Simulation summary

Calculations on S diffusion along the Σ13 (320)[001] symmetric tilt grain boundary in fcc Cu with r2SCAN (remark: this method missed its lab check) yield a ΔE_sub of S relative to the most stable S state there of 0.00 eV, a relative energy of the substitutional S–vacancy pair on Cu sites, referenced to the most stable S state there of 0.18 eV and a relative energy of the S interstitial or interstitialcy, referenced to the most stable S state there of 0.22 eV.

Calculations on S diffusion in the fcc Au matrix, away from grain boundaries with r2SCAN (remark: this method missed its lab check) yield a ΔE_sub of S relative to the most stable S state there of 0.00 eV, a relative energy of the substitutional S–vacancy pair on Au sites, referenced to the most stable S state there of 0.08 eV and a relative energy of the S interstitial or interstitialcy, referenced to the most stable S state there of 1.16 eV.

With PBEsol, we obtain for grain-boundary diffusion of S along the Σ11 (113)[1-10] symmetric tilt boundary of fcc Ir (remark: the same calculation in r2SCAN missed its lab check) a ΔE_sub of S relative to the most stable S state there of 0.00 eV, a relative energy of the substitutional S–vacancy pair on Ir sites, referenced to the most stable S state there of 0.77 eV and a relative energy of the S interstitial or interstitialcy, referenced to the most stable S state there of 1.33 eV.